Crystal  Space group  Theory  Result
Zn2GeS4  I-42m  Boltzmann equation in r2SCAN  fractional contribution of intermode tunnelling to κph at room temperature from the phonon Boltzmann equation in r2SCAN 0.65 %; ratio of κL in the most conductive direction to that in the least conductive at room temperature (Boltzmann transport, r²SCAN) 1.61; r2SCAN BTE phonon thermal conductivity κph in the direction of poorest heat conduction at room temperature 10.41 W m-1 K-1; r2SCAN BTE mode-averaged phonon linewidth normalized by frequency at room temperature 1.36 %; orientationally averaged κ_lat at room temperature from r2SCAN 12.5 W m-1 K-1
Ga4SnSb2Se  I-42m, tetragonal  Boltzmann equation in r2SCAN+rVV10  fractional contribution of intermode tunnelling to κph at room temperature from the phonon Boltzmann equation in r2SCAN 0.88 %; ratio of κL in the most conductive direction to that in the least conductive at room temperature (Boltzmann transport, r²SCAN) 1.21; r2SCAN BTE phonon thermal conductivity κph in the direction of poorest heat conduction at room temperature 9.62 W m-1 K-1; r2SCAN BTE mode-averaged phonon linewidth normalized by frequency at room temperature 0.77 %; average κL at room temperature (BTE, r2SCAN) 10.98 W m-1 K-1
copper indium aluminum sulfide Cu2InAlS4  I-4, tetragonal  Boltzmann equation in r2SCAN  fractional contribution of intermode tunnelling to κph at room temperature from the phonon Boltzmann equation in r2SCAN 2.05 %; ratio of κL in the most conductive direction to that in the least conductive at room temperature (Boltzmann transport, r²SCAN) 1.09; r2SCAN BTE phonon thermal conductivity κph in the direction of poorest heat conduction at room temperature 5.92 W m-1 K-1; r2SCAN BTE mode-averaged phonon linewidth normalized by frequency at room temperature 3.57 %; orientationally averaged κ_lat at room temperature from r2SCAN 6.29 W m-1 K-1
ZrSnO4  Cmmm  Boltzmann equation in r2SCAN  fractional contribution of intermode tunnelling to κph at room temperature from the phonon Boltzmann equation in r2SCAN 1.23 %; ratio of κL in the most conductive direction to that in the least conductive at room temperature (Boltzmann transport, r²SCAN) 1.62; r2SCAN BTE phonon thermal conductivity κph in the direction of poorest heat conduction at room temperature 24.23 W m-1 K-1; r2SCAN BTE mode-averaged phonon linewidth normalized by frequency at room temperature 1.28 %; average κL at room temperature (BTE, r2SCAN) 29.77 W m-1 K-1
strontium samarium oxide SrSm2O4  Fd-3m, cubic  Boltzmann equation in r2SCAN  fractional contribution of intermode tunnelling to κph at room temperature from the phonon Boltzmann equation in r2SCAN 3.48 %; ratio of κL in the most conductive direction to that in the least conductive at room temperature (Boltzmann transport, r²SCAN) 1.00; r2SCAN BTE phonon thermal conductivity κph in the direction of poorest heat conduction at room temperature 11.67 W m-1 K-1; r2SCAN BTE mode-averaged phonon linewidth normalized by frequency at room temperature 2.06 %; orientationally averaged κ_lat at room temperature from r2SCAN 11.7 W m-1 K-1
SiS2  P21/c, monoclinic  Boltzmann equation in r2SCAN+rVV10  fractional contribution of intermode tunnelling to κph at room temperature from the phonon Boltzmann equation in r2SCAN 8.64 %; ratio of κL in the most conductive direction to that in the least conductive at room temperature (Boltzmann transport, r²SCAN) 3.39; lattice thermal conductivity along the least conductive direction at room temperature (dispersion-corrected r2SCAN) 0.866 W m-1 K-1; mode-averaged phonon linewidth normalized by frequency at room temperature in r2SCAN with van der Waals corrections 1.3 %; average κL at room temperature (BTE, r2SCAN) 2.10 W m-1 K-1
Cu2FeGeS4  I-42m, tetragonal  Boltzmann equation in r2SCAN  fractional contribution of intermode tunnelling to κph at room temperature from the phonon Boltzmann equation in r2SCAN 1.65 %; r2SCAN BTE mode-averaged phonon linewidth normalized by frequency at room temperature 2.32 %
Ac2SnTe  I41/amd  Boltzmann equation in r2SCAN+rVV10  fractional contribution of intermode tunnelling to κph at room temperature from the phonon Boltzmann equation in r2SCAN 1.29 %; r2SCAN BTE mode-averaged phonon linewidth normalized by frequency at room temperature 0.57 %
ZnBeO2  I-42d  Boltzmann equation in r2SCAN  fractional contribution of intermode tunnelling to κph at room temperature from the phonon Boltzmann equation in r2SCAN 1.14 %; ratio of κL in the most conductive direction to that in the least conductive at room temperature (Boltzmann transport, r²SCAN) 1.20; r2SCAN BTE phonon thermal conductivity κph in the direction of poorest heat conduction at room temperature 23.48 W m-1 K-1; mean relative phonon linewidth at room temperature (r2SCAN) 0.9 %; orientationally averaged κ_lat at room temperature from r2SCAN 26.64 W m-1 K-1
CdSbP  C2, monoclinic  Boltzmann equation in r2SCAN+rVV10  fractional contribution of intermode tunnelling to κph at room temperature from the phonon Boltzmann equation in r2SCAN 2.21 %; ratio of κL in the most conductive direction to that in the least conductive at room temperature (Boltzmann transport, r²SCAN) 1.51; r2SCAN BTE phonon thermal conductivity κph in the direction of poorest heat conduction at room temperature 2.18 W m-1 K-1; r2SCAN BTE mode-averaged phonon linewidth normalized by frequency at room temperature 2.10 %; average κL at room temperature (BTE, r2SCAN) 2.57 W m-1 K-1; average lattice thermal conductivity at room temperature for a grain size of 50 nm (r2SCAN+rVV10) 1.3 W m-1 K-1
CdSnSbP  Cc  Boltzmann equation in r2SCAN  fractional contribution of intermode tunnelling to κph at room temperature from the phonon Boltzmann equation in r2SCAN 0.74 %; ratio of κL in the most conductive direction to that in the least conductive at room temperature (Boltzmann transport, r²SCAN) 1.18; r2SCAN BTE phonon thermal conductivity κph in the direction of poorest heat conduction at room temperature 5.97 W m-1 K-1; r2SCAN BTE mode-averaged phonon linewidth normalized by frequency at room temperature 0.99 %; average κL at room temperature (BTE, r2SCAN) 6.43 W m-1 K-1
yttrium zirconium oxide Y4Zr3O12  P-1, triclinic  Boltzmann equation in r2SCAN  fractional contribution of intermode tunnelling to κph at room temperature from the phonon Boltzmann equation in r2SCAN 9.14 %; r2SCAN anisotropy ratio (max/min) of the lattice thermal conductivity κL at room temperature 1.37; lattice thermal conductivity along the least conductive direction at room temperature (r2SCAN) 5.38 W m-1 K-1; mean relative phonon linewidth at room temperature (r2SCAN) 2.1 %; average κL at room temperature (BTE, r2SCAN) 6.37 W m-1 K-1
TaRuSb  F-43m  Boltzmann equation in r2SCAN  fractional contribution of intermode tunnelling to κph at room temperature from the phonon Boltzmann equation in r2SCAN 0.29 %; ratio of κL in the most conductive direction to that in the least conductive at room temperature (Boltzmann transport, r²SCAN) 1.00; r2SCAN BTE phonon thermal conductivity κph in the direction of poorest heat conduction at room temperature 22.42 W m-1 K-1; r2SCAN BTE mode-averaged phonon linewidth normalized by frequency at room temperature 0.49 %; orientationally averaged κ_lat at room temperature from r2SCAN 22.42 W m-1 K-1
GeSeS  P21/c, monoclinic  Boltzmann equation in r2SCAN+rVV10  fractional contribution of intermode tunnelling to κph at room temperature from the phonon Boltzmann equation in r2SCAN 2.70 %; ratio of κL in the most conductive direction to that in the least conductive at room temperature (Boltzmann transport, r²SCAN) 3.71; r2SCAN BTE phonon thermal conductivity κph in the direction of poorest heat conduction at room temperature 1.11 W m-1 K-1; r2SCAN BTE mode-averaged phonon linewidth normalized by frequency at room temperature 1.04 %; average lattice thermal conductivity at room temperature (r2SCAN+rVV10) 2.5 W m-1 K-1
Ga4SnSb2S  I-42m, tetragonal  Boltzmann equation in r2SCAN+rVV10  fractional contribution of intermode tunnelling to κph at room temperature from the phonon Boltzmann equation in r2SCAN 1.08 %; ratio of κL in the most conductive direction to that in the least conductive at room temperature (Boltzmann transport, r²SCAN) 1.26; r2SCAN BTE phonon thermal conductivity κph in the direction of poorest heat conduction at room temperature 7.88 W m-1 K-1; mode-averaged phonon linewidth normalized by frequency at room temperature in r2SCAN with van der Waals corrections 1.3 %; average κL at room temperature (BTE, r2SCAN) 9.22 W m-1 K-1
yttrium molybdenum oxide YMoO3  Pnma, orthorhombic  Boltzmann equation in r2SCAN  fractional contribution of intermode tunnelling to κph at room temperature from the phonon Boltzmann equation in r2SCAN 18.05 %; r2SCAN BTE mode-averaged phonon linewidth normalized by frequency at room temperature 3.51 %